DFT results

TaNb2GaB4 (tantalum niobium gallium boride) (space group P-6m2) was studied in isotropic Eliashberg theory in PBEsol, where its superconducting temperature by isotropic Eliashberg theory equals 0.5 K.